Cs4HfSnCl12 [R-3m] was studied in rSCAN (remark: doubtful: it includes the strain energy of another functional's geometry), where its formation enthalpy equals -2.1 eV/atom.